Q: What does rev-vdW-DF2//r2SCAN+rVV10 give for the ligand transfer F* + Ga(NMe2)3 → NMe2* + GaF(NMe2)2, which hands NMe2 to a top Ga atom (originally bonded to 3 F and 2 O) on fluorinated (010)-oriented beta-phase Ga2O3, fluorine areal density 11.6×10¹⁴ cm⁻² (lateral cell area of 1.37 nm²) (remark: r2SCAN+rVV10 missed its lab check on barriers; a higher saddle may lie on the way; the surface is metastable, as it has a lower form)?
A: The activation energy from the adsorbed state is 1.43 eV, the transition-state energy vs. reactants at infinite separation is -1.93 eV, the barrier for the reverse step, starting from the adsorbed products is 1.33 eV and the overall activation barrier including product desorption (maximum energy increase from any state to a subsequent one) is 2.11 eV.

Task: estimate the r2SCAN result for β-Ga2O3 (C2/m) with substitutional Ta_Ga at a concentration of 1.6×10²¹ cm⁻³ (4.17% of Ga sites) (periodic array of neutral dopants, site beside 6 O, at the undoped r2SCAN lattice, a competing form, moved to the site beside 4 O, site symmetry m) (remark: not checked against measurements).
Answer: energy relative to the preferred form with site symmetry m 0.75 eV, mean bond distance between the tantalum atom and its first neighbours 1.943 Å, shortest bond length around Ta 1.876 Å, largest first-shell Ta–neighbor separation 1.989 Å, deviation of the tantalum position from the ideal site 0.47 Å and total magnetic moment per dopant 0.99 Bohr magnetons

Task: estimate the optB88-vdW//rev-vdW-DF2 result for the reaction Rh(acac)(CO)2* → Rh(CH3C(O)CHC(CH2)O)(CO)2* + H* on Rh(211) precovered with 11.2 B per nm² (1.78 nm² cell, acac: acetylacetonate) (remark: the same calculation in rev-vdW-DF2 missed its lab check on clean surfaces' barriers).
Answer: Ea,app (from the gas-phase reactant) -2.71 eV

Task: estimate the rev-vdW-DF2 result for the band of the O-H stretch of hydrogen-bonded OH bonded to Si (3 modes per cell) at the reacting site after the step O-H* + HfCl4 → O-HfCl3* + HCl on α-quartz SiO2(0001) with a geminal silanol density of 9.7 nm⁻² (lateral cell size 1.4 nm²) (remark: the product may have lower forms).
Answer: ⟨d⟩ of the stretching bonds 0.997 Å

Q: What does r2SCAN give for grain boundary diffusion of Si along the Σ5 (310)[001] symmetric tilt grain boundary in fcc Ir (remark: this method missed its lab check)?
A: The energy change on segregation from the lowest-energy site in bulk Ir (negative if energetically favourable) is -0.91 eV.

Q: What does optB88-vdW//rev-vdW-DF2 give for the reaction Ru(C6H6)(chd)* → Ru(cyclo[CH2CHCHCHCHCH])(C6H6)* + H* on Ru(10-15) precovered with 5.9 CO per nm² (1.69 nm² cell, chd: 1,3-cyclohexadiene) (remark: the same calculation in rev-vdW-DF2 missed its lab check on clean surfaces' barriers; an adsorbate's ring lies on the surface, and has nearly left its metal)?
A: The transition-state energy relative to the adsorbed reactant is 0.62 eV.

Task: estimate the harmonic transition-state theory on r2SCAN+rVV10//rev-vdW-DF2 result for the reaction CO* → C* + O* on Ni-terminated δ-Ni2Si(100) (axes b < a < c) precovered with 5.7 CO per nm² (simulation cell of 1.05 nm² in the surface plane) (remark: the same calculation in rev-vdW-DF2 missed its lab check on clean surfaces' barriers).
Answer: log10 of the forward rate constant in s⁻¹ at 200 °C -9.4, log10 of the forward rate constant in s⁻¹ at 300 °C -5.8, log10 of the forward rate constant in s⁻¹ at 400 °C -3.2, log10 kb (s⁻¹ per site, unit coverages) at 300 °C 6.5 and log₁₀ of the reaction probability per gas-surface collision at 300 °C, without blocking by the layer -7.8

Q: What does PBEsol at r2SCAN's lattice give for the N–Ga complex (N(O)–Ga(Zr)) in m-ZrO2 (charge +4, at a 3-fold site of O, C1 symmetry, local vibrational mode: the 3rd highest of 3) (remark: its lab check passed, but had no case like this; the structure may be metastable in r2SCAN; may lie within the host's longitudinal optical band)?
A: The vibrational frequency in the harmonic approximation is 813 cm⁻¹.